{"compound": "amorphous Ga₂O₃", "system": "Ga atom (neighbours O at 1.87, 2.00, 2.05 and 2.06 Å; H at 1.52 Å; nearest metal Ga at 3.03 Å; 1.52 Å from the defect) at an O vacancy holding one H (charge -1; as H on metal; the missing O was bonded to 3 Ga; nearest metals Ga at 1.1 Å, Ga at 1.6 Å, Ga at 2.5 Å, Ga at 3.1 Å and Ga at 3.4 Å)", "method": "r2SCAN ΔSCF", "remark": "not checked against measurements; a learned potential made the glass; metals trap two of the electrons, and in HSE06 such forms are almost never as stable as charge +1; without the cell's charged background, about 0.2 eV higher per unit of positive charge", "ΔE_B(Ga 2p) with respect to the pristine-film Ga average [eV]": -0.51}
{"compound": "amorphous SiO₂ with 4.1 OH groups per square nanometer", "system": "reaction O-H* + SiMe3Cl → O-SiMe2Cl* + CH4 (first ligand exchange), lateral cell area of 1.45 nm²", "method": "ωB97M-V//r2SCAN+rVV10 with a CCSD(T) cluster correction", "remark": "not checked against measurements; one patch of a glass that a learned potential made", "precursor-state adsorption energy before reaction (negative = bound) [eV]": -0.86, "net reaction energy including product desorption, from separated reactants to separated products [eV]": -1.77, "energy of reaction from isolated reactants to adsorbed products, before any product desorbs [eV]": -1.96, "E_des (product) [eV]": 0.19}
{"compound": "a-Si₃N₄ slab terminated by NH₂ (4.3 nm⁻²) and NH (4.3 nm⁻²)", "system": "reaction Mo(CO)6 → MoC6O6(NH2)* (in which the surface's Si-N bond parts, with what it took from the surface in brackets) at a full inhibitor layer of benzenethiol (bound by PhSH + NH2* → C6H5S* + NH3; 3.4 per nm²), cell footprint 1.16 nm², gas pressure set to 10 Pa", "method": "transition-state theory on r2SCAN+rVV10", "remark": "not checked against measurements; its edge-sharing tetrahedra may be unusually reactive; one patch of a glass that a learned potential made; the slab has a lower form; with estimated vibrations", "log10 of the prefactor of the reaction from the adsorbed state in s⁻¹ at 250 °C": 12.2, "log10 of the first-order rate constant for reaction of the adsorbed species, in s⁻¹, at 250 °C": -15.9}
{"compound": "wurtzite AlN with Nd on 4.17% of the cation sites", "system": "stress-free, one quasi-random Al46Nd2N48 cell, single domain", "method": "DFT (LDA)", "remark": "not checked against measurements", "elastic stiffness constant C11 [GPa]": 365, "elastic stiffness constant C12 [GPa]": 141, "elastic stiffness constant C13 [GPa]": 115, "elastic stiffness constant C33 [GPa]": 347, "elastic stiffness constant C44 [GPa]": 104}
{"compound": "otherwise clean Si(001)-2×1 at ε∥ = +1.5%", "system": "reaction SiH2* → SiH* + H* (decomposition of an adsorbed fragment; the group's H moves to a surface Si atom that is bonded to its site) bridging neighbouring atoms of two dimers in one row (Si and Si), lateral cell area of 2.44 nm²", "method": "HSE06-D3(BJ)//r2SCAN+rVV10", "remark": "not checked against measurements; a bare dimer is flat rather than buckled in some state; a state with two lone dangling bonds may have a lower, spin-polarized form; on this stretched face a flat dimer may be lower", "reaction energy ΔE [eV]": 0.16}
{"compound": "Ni_2 cluster on monolayer MoS₂", "system": "without surface reaction", "method": "HSE06+D3(BJ)//r2SCAN+rVV10", "remark": "the same calculation in r2SCAN+rVV10 missed its lab check; the program warned about an electronic state", "energy of the heaped or upright form less the flat-lying form [eV]": 1.16}
{"compound": "a-InGaZnO (In:Ga:Zn = 5:1:6)", "system": "O atom (bonded to 1 In, 1 Ga and 1 Zn at 1.79 to 2.07 Å), pristine, quenched model 3", "method": "LAK on r2SCAN geometries", "remark": "such values missed their lab check; a learned potential made the glass", "C_Q (e²qQ/h) of ¹⁷O [MHz]": 5.45}
{"compound": "interstitial B at the (112)[1-10] symmetric tilt grain boundary in C11b WSi2", "system": "one solute atom per 0.82 nm²", "method": "RPBE", "remark": "not checked against measurements", "energy of the solute at its most stable segregation site minus that at an interstitial site in bulk WSi₂ [eV]": -2.15}
{"compound": "ZrO₂, tetragonal, S.G. P42/nmc, cation sites 6.25% Sr and 6.25% Mo", "system": "fully relaxed Zr₂₈Sr₂Mo₂O₆₄ supercell, one special quasi-random structure", "method": "DFT-r2SCAN", "remark": "not checked against measurements", "mean electronic dielectric constant": 5.07}
{"compound": "SiHBr₂ adsorbed on the Si-terminated Mo₃Si(110) surface", "method": "r2SCAN+rVV10//rev-vdW-DF2", "remark": "the same calculation in rev-vdW-DF2 missed its lab check", "ΔE_form with HBr, SiH₄ and H₂ gases as the energy reference [eV]": -3.01}
{"compound": "Ir(acac)(CO)2 adsorbed on Ir(111) precovered with 5.6 NH per nm²", "system": "1.61 nm² cell, acac: acetylacetonate", "method": "rev-vdW-DF2", "remark": "this method missed its lab check on clean surfaces; the layer rearranges into a higher form than its reference, and a lower one may exist; the layer has a lower arrangement that the search missed; the search may have missed a lower arrangement of the layer", "ΔE_ads (negative for stable adsorption) [eV]": -1.94, "shift in adsorption energy vs. the clean surface (positive if weaker) [eV]": 1.05}
{"compound": "gaseous V(SiH3)3", "system": "name: tris(silyl)vanadium", "method": "ωB97M-V without VV10//ωB97X-D3(BJ)", "molecular dipole moment [D]": 4.25}
{"compound": "HfBr3 adsorbed on Hf/N-terminated HfN(100)", "method": "optB88-vdW//rev-vdW-DF2", "remark": "the same calculation in rev-vdW-DF2 missed its lab check", "ΔE_ads (negative for stable adsorption) [eV]": -4.35, "ΔE_f (vs. Hf(s), HBr(g), H₂(g)) [eV]": -7.11}
{"compound": "SiN:H (amorphous, H content 20 at.%, model Si₄₄N₆₂H₂₆)", "system": "reaction Si-N + CH3OH → Si-OCH3 + H-N of one molecule with one Si-N bond, attack at Si bearing 1 H and 3 N, one 1.74 Å bond chosen as representative, leaving N attached to 3 Si with its other bonds 111° and 126° from it", "method": "r2SCAN on r2SCAN+rVV10 geometries", "remark": "barely checked against measurements; the glass is a bond-switching model; probably about 0.2 eV too low, to judge by coupled cluster on molecules; the attacked bond doesn't fully break", "relative TS energy ΔE_TS (w.r.t. the gas-phase reactant and guest-free glass) [eV]": 2.96, "barrier height from the molecule's lowest-energy configuration adjacent to the bond [eV]": 1.16}
{"compound": "the reaction SiH2Cl2* → SiH2Cl* + Cl* on Si-terminated NbSi2(10-12) precovered with 5.2 I per nm²", "system": "1.53 nm² cell", "method": "rev-vdW-DF2", "remark": "the surface itself rearranges", "d(Cl–Si) at the transition state for the bond being cleaved [Å]": 2.53, "modulus of the imaginary harmonic frequency of the transition structure on a rigid slab [cm⁻¹]": 97, "net adsorbate charge at the transition state from Bader analysis [e]": -0.47, "ΔE_ZPE‡ for the forward reaction [eV]": -0.03}
{"compound": "fcc-Cu(111)/S/fcc-Cu(111) with an interfacial S areal density of 7.5 nm⁻²", "system": "bottom to top, close-packed rows parallel, leads twinned", "method": "DFT-r2SCAN", "remark": "an idealized interface; a lower structure may exist", "average Bader charge per S atom in the interlayer [e]": -0.77, "shortest S-Cu contact [Å]": 2.29}
{"compound": "amorphous In-Ga-Zn oxide (In:Ga:Zn = 1:3:2)", "system": "Zn atom (neighbours O at 1.86 and 1.89 Å; nearest metal Ga at 2.79 Å; 1.39 Å from the defect) at an O vacancy holding one H (charge 0; as H on metal; the missing O was bonded to 2 Ga and 1 Zn; nearest metals Zn at 1.4 Å, Ga at 1.9 Å, Ga at 2.3 Å, Zn at 3.1 Å and Zn at 3.7 Å)", "method": "DFT-r2SCAN", "remark": "not checked against measurements; a learned potential made the glass; the isotropic part lacks core polarization; this form is never the stable one in HSE06", "⁶⁷Zn Fermi contact coupling constant [MHz]": 178, "principal ⁶⁷Zn hyperfine coupling constant of smallest magnitude [MHz]": 164, "⁶⁷Zn hyperfine principal value (intermediate in magnitude) [MHz]": 172, "largest-magnitude ⁶⁷Zn A-tensor principal component [MHz]": 197}
{"compound": "heavily nitrogen-doped 3C-SiC (F-43m, doping concentration 1.8×10²¹ cm⁻³, 3.7% C-site substitution)", "system": "neutral dopants arranged periodically, fixed undoped r2SCAN cell, without spin-orbit interaction", "method": "TASK on r2SCAN geometries", "remark": "the same calculation in HSE06 missed its lab check", "calculated doping-induced band gap change between the host-like band edges [eV]": -0.035}
{"compound": "bare W(110)", "system": "reaction HfI4 → HfI4* (between the inhibitors) at a full inhibitor layer of (dimethylamino)trimethylsilane (bound by SiMe3(NMe2) → SiC5H14N* + ½ H2; 2.0 per nm²), 1.48 nm² cell, gas at 10 Pa", "method": "transition-state theory on optB88-vdW//r2SCAN+rVV10", "remark": "not checked against measurements; from a constrained structure, not a true saddle; the inhibitors move aside, over an unknown barrier; the top may be a constrained point on the way into the layer; with estimated vibrations", "Arrhenius E_a of the reaction from the adsorbed state at 250 °C [eV]": 0.18, "log10 of the first-order rate constant for reaction of the adsorbed species, in s⁻¹, at 250 °C": 11.6, "log10 of the reaction probability at 250 °C": -1.3}
{"compound": "gas-phase reaction Zr(OH)3 → Zr(OH)2 + OH", "method": "a collision-limit estimate on r2SCAN-D4//PBE0-D3(BJ)", "remark": "not checked against measurements; a ground state's spin is unsure", "common logarithm of an upper bound on the high-pressure-limit rate constant in s⁻¹ at 200 °C": -44.0, "common logarithm of an upper bound on the high-pressure-limit rate constant in s⁻¹ at 300 °C": -33.5, "common logarithm of an upper bound on the high-pressure-limit rate constant in s⁻¹ at 400 °C": -26.1}
{"compound": "cristobalite-like GeSe₂", "space_group": "I4̄2d", "system": "Cl substitutional on Se", "method": "r2SCAN+rVV10", "Bader charge on Cl for defect charge state q = +1 [e]": -0.52, "Bader charge on Cl for defect charge state q = 0 [e]": -0.55, "Bader charge on Cl for defect charge state q = -1 [e]": -0.57}
{"compound": "cubic Mg1 O1", "space_group": "Fm3̄m", "system": "C substitutional on O, charge -1, spin 1/2, about D3d symmetry, nucleus: C with 6 Mg at 2.11 Å, part of the defect and with the most spin", "method": "r2SCAN on HSE06 geometries", "net spin within the atom's Voronoi cell [electrons]": 0.702}
{"compound": "elementary step Al(CH₃)₃Br* + * → Al(CH₃)₃* + Br* on Mo(110)", "method": "r2SCAN+rVV10//rev-vdW-DF2", "remark": "the same calculation in rev-vdW-DF2 missed its lab check; an adsorbate has partly split; a pose with a barely broken bond is lower; the path may rise further; only an estimate, as no saddle converged; further bonds break past the saddle", "E_a from the adsorbed reactant [eV]": 0.00}
{"compound": "slab model of the orthorhombic Pca21 Hf₀.₅Zr₀.₅O₂ (001) surface (free-standing, 2 cation layers)", "system": "c-axis polarization, alternating hafnium and zirconium planes, H₂O uptake of 2 per 26 Å² per side", "method": "r2SCAN+rVV10", "remark": "not checked against measurements; it may have no barrier to the lower form; only metastable", "mean d(M–O_3c) at the P⁻ surface [Å]": 2.10, "⟨q_Bader⟩ of O bound to 3 cations at the P− face [e]": -1.29, "mean bond distance to the cations for 2-coordinate OH on the negatively polarised face [Å]": 2.22, "mean Bader charge on OH bonded to 2 cations at the negative polar face [e]": -0.68}
{"compound": "aqueous-phase ligand exchange between [PtCl₂(H₂O)₂] and Cl⁻ yielding [PtCl₃(H₂O)]⁻ + H₂O", "method": "ωB97M-V/SMD//B3LYP-D4 with no outer waters", "remark": "this method missed its lab check; the method's mean absolute error on like measurements is 8.1 log units", "base-10 logarithm of the binding constant K at 25 °C": 11.0, "standard Gibbs free energy of reaction at 25 °C [kJ/mol]": -62.9}
{"compound": "sinoite (Si₂ON₂)", "system": "Bi substitutional on Si", "method": "r2SCAN with HSE06 band edges + a polaron self-interaction correction", "remark": "spin-orbit coupling matters here, and is left out; a charge may not be stable; the host's gap may be too narrow; this method missed its lab check", "acceptor ionization energy (0/-1) [eV]": 2.77, "(0/-1) CTL below the CBM [eV]": 3.85}
{"compound": "amorphous WO₃ with 4.1 OH/nm² (model of the native oxide on W)", "system": "reaction O-H* + HfCl4 → O-HfCl3* + HCl, cell footprint 1.46 nm², gas pressure set to 10 Pa", "method": "transition-state theory on rev-vdW-DF2//r2SCAN+rVV10", "remark": "this method missed its lab check on sticking probabilities; one patch of a glass that a learned potential made", "common logarithm of the net per-site reaction rate in s⁻¹ at 150 °C, competition from other reactions ignored": 4.2, "common logarithm of the net per-site reaction rate in s⁻¹ at 250 °C, competition from other reactions ignored": 4.1, "common logarithm of the net per-site reaction rate in s⁻¹ at 350 °C, competition from other reactions ignored": 3.9, "common logarithm of the net per-site reaction rate in s⁻¹ at 450 °C, competition from other reactions ignored": 3.6}
{"compound": "(1̄11)-oriented monoclinic HfO₂ after surface hydroxylation (2.3 × 10¹⁴ terminal and 2.3 × 10¹⁴ bridging OH groups/cm²)", "system": "Cl atom (bonded to Zr, and to 2 Hf of the surface) of intact adsorbed ZrCl4, adsorbate coverage of 0.76 per nm²", "method": "r2SCAN+rVV10", "remark": "at best metastable, as a reacted form is lower; a bond of the surface opens", "internuclear distance of the chlorine-zirconium bond [Å]": 2.67, "d_min(Cl_ads–Hf_surf) [Å]": 2.93, "distance from Cl to the farthest surface Hf atom bonded to it [Å]": 3.12, "vertical distance above the highest heavy atom of the adsorbate-free surface [Å]": 0.6}
{"compound": "α-Al₂O₃", "system": "Cu interstitial defect, charge +3, spin 1, about S6 symmetry, nucleus: O with 4 Al at 1.84 to 2.01 Å, 4.6 Å from the atom with the most spin, mean of 6 alike", "method": "r2SCAN on HSE06 geometries", "remark": "in a test radical the isotropic part was over 25% off the all-electron value", "isotropic ¹⁷O HFCC [MHz]": -1.03, "b(¹⁷O) in A∥ = a + 2b [MHz]": -0.88}
{"compound": "thermal ALD of TiSi2 on Si-terminated C54-TiSi2(111) from TiCl4, then SiCl4, then H2", "system": "doses: 10 Pa for 2 s then 100 Pa for 10 s then 100 Pa for 10 s, with 5 s purges", "method": "a mean-field microkinetic model on RPBE//rev-vdW-DF2 (worse than guessing on published processes)", "remark": "this model missed its lab check; saturation is unsure, as dense layers rebuild the surface; no growth of TiSi2; that may be false, as this functional puts deposition too far uphill", "net GPC (Si, 100 °C) [atoms/nm²]": 0.00, "net GPC (Ti, 100 °C) [atoms/nm²]": 0.00, "net GPC (Si, 200 °C) [atoms/nm²]": 0.00, "net GPC (Ti, 200 °C) [atoms/nm²]": 0.00, "net GPC (Si, 300 °C) [atoms/nm²]": 0.00, "net GPC (Ti, 300 °C) [atoms/nm²]": 0.00}
{"compound": "I in place of one Pd atom 4.5 Å below the Pd(111) surface", "method": "r2SCAN+rVV10 on rescaled rev-vdW-DF2 geometries", "remark": "the same calculation in rev-vdW-DF2 missed its lab check on pure metals", "substitution energy of I for Pd (I referenced to gas-phase HI minus ½ H₂, Pd to solid Pd) [eV]": 0.40}
{"compound": "C on O's site in a stack of amorphous Al₂O₃ between TaN(001) electrodes with 4.8 more O per nm²", "system": "N = 8.0×10¹³ cm⁻², 2.1 Å from the electrode's outermost plane at interface 1, site with 2 Al and 1 Ta bonds", "method": "LAK", "remark": "one site in one model", "Bader electrons gained by the electrode from the defect": -0.30, "Bader effective charge of the C atom (negative = electrons gained) [e]": -1.89}